Experimentally, ZnS (phase not stated) has an ionisation energy of 7.6 eV. HSE06@PBE predicts that the (11-20) surface of wurtzite ZnS in P63mc (7.6 Å film) has an ionization potential of 7.03 eV.